Simulation summary

Pb2CdSnTe4 [P4mm] by PET-OMAD-S (machine-learned potential) (remark: without LO-TO splitting) -> maximum zone-center phonon frequency (no LO-TO splitting) 114 cm-1
Au2NiIr2 [R-3m, #166], on the lattice of Ir2Cu2Ni by r²SCAN (remark: without LO-TO splitting) -> maximum zone-center phonon frequency (no LO-TO splitting) 350 cm-1
InTlCl4Br2 [P1, #1] by rVV10 -> electron effective mass 0.51 m0
CaRbCsH4 [I4mm, #107], +4.5% shear strain between [100] and [001] by GGA-PBEsol -> calculated band gap 2.82 eV
GaVZr2N [Cmc2_1, #36] by GGA-PBEsol -> volume 15.0 Å³/atom
TiPS [Immm] by PBEsol+DMFT -> long-time d-shell moment in the paramagnet (maximum over sites) 0.067 Bohr magnetons, max. d-shell μ_inst 1.547 Bohr magnetons, mass enhancement m*/m 1.072
GaAl2In3Sb6 [P31m, #157], -0.75% biaxial strain in the (0001) plane by SevenNet-0 (machine-learned potential) (remark: without LO-TO splitting) -> maximum zone-center phonon frequency (no LO-TO splitting) 275 cm-1
ZrLiRbF6 [P312, #149] by PET-MAD-S 1.6 (machine-learned potential) -> lowest ω_opt(Γ) (< 0 if imaginary) 67.29 cm-1
CsPSSe2 [Immm, #71] by GGA-PBEsol -> lowest ω_opt(Γ) (< 0 if imaginary) 27.43 cm-1
Y3PBi2 [P-3m1, #164] by MS-PBEl -> volume 28.3 Å³/atom
NaTe [P-1, #2] by HSE06 -> calculated min. direct gap 1.466 eV
ordered GeS0.5Se1.5 [Cm, #8], -3.6% biaxial strain in the (001) plane, other dimensions held by HSE06+D3(BJ) -> calculated min. direct gap 2.008 eV, strain energy Es 16.72 meV atom⁻¹, mean in-plane normal stress in the tension-positive convention -3.002 GPa